Simulation summary

matlockite-type BaFCl by HSEsol -> computed maximum gap around the Fermi energy 6.700 eV, computed electronic gap between occupied and empty levels 6.700 eV